Computed values

According to PET-MAD-S 1.6+D3(BJ) (machine-learned potential), Ga2ScAlSe6 in R3 has a Debye characteristic temperature from elastic data of 250.2 K.
According to PET-OMat-S (machine-learned potential), triclinic As3 Ga4 In2 P3 in #1 has a Debye characteristic temperature from elastic data of 315.6 K.
According to DFT-PBEsol, TiSiO4 in F-43m has a Debye characteristic temperature from elastic data of 456.3 K.
According to GFN1-xTB (tight binding), trigonal C2 Si9 Sn1 in #143 has a Debye characteristic temperature from elastic data of 530.9 K.
According to rigid-ion Morse (force field), orthorhombic O8 Ti1 Zr3 in #21 has a Debye characteristic temperature from elastic data of 546.6 K.
According to SevenNet-l3i5 (machine-learned potential), orthorhombic B4 Ga1 Lu1 in #65 has a Debye characteristic temperature from elastic data of 501.4 K.
According to MACE-MPA-0 (machine-learned potential), orthorhombic C1 Ge3 Pb3 Sn1 in #38 has a Debye characteristic temperature from elastic data of 169.5 K.
According to DFT-PBEsol, orthorhombic Pb3 S2 Se1 in #71 has a Debye characteristic temperature from elastic data of 221.0 K.
According to AM05, Cd2NF in R-3m has a Debye characteristic temperature from elastic data of 288.8 K.
According to SevenNet-0 (machine-learned potential), cubic O1 S3 Zn4 in #215 has a Debye characteristic temperature from elastic data of 331.5 K.
According to PET-OMat-S (machine-learned potential), CuAu-I-type Ga2SbAs has a Debye characteristic temperature from elastic data of 279.0 K.
At the CHGNet 0.3.0 (machine-learned potential) level, cubic Cd1 Mg3 O4 in #221 shows a Debye characteristic temperature from elastic data of 481.7 K.